{"compound": "Sn₄CrO₁₁", "space_group": "#2", "method": "HSE06", "theoretical smallest direct band-gap energy Eg,dir [eV]": 3.20}
{"compound": "BeZnSrO₃", "space_group": "#9", "method": "HSE06", "theoretical smallest direct band-gap energy Eg,dir [eV]": 5.00, "theoretical band gap in the presence of spin-orbit coupling [eV]": 4.88}
{"compound": "InLi₅O₄", "space_group": "#61", "method": "HSE06", "theoretical smallest direct band-gap energy Eg,dir [eV]": 4.23, "density ρ [g/cm3]": 3.48}
{"compound": "BiLiSe₂", "space_group": "#227", "method": "r2SCAN+rVV10", "theoretical smallest direct band-gap energy Eg,dir [eV]": 2.00}
{"compound": "Sn₃Al₂Cd₃As₈", "space_group": "#111", "method": "HSE06", "theoretical smallest direct band-gap energy Eg,dir [eV]": 0.61, "theoretical band gap in the presence of spin-orbit coupling [eV]": 0.46}
{"compound": "Ba2Pb6La4V5S22", "space_group": "P-1", "method": "HSE06", "theoretical smallest direct band-gap energy Eg,dir [eV]": 0.74}
{"compound": "Y₂Ba₂O₅", "space_group": "#12", "method": "HSE06", "theoretical smallest direct band-gap energy Eg,dir [eV]": 4.52}
{"compound": "KSiTe₂", "space_group": "#114", "method": "PBEsol", "theoretical smallest direct band-gap energy Eg,dir [eV]": 1.57}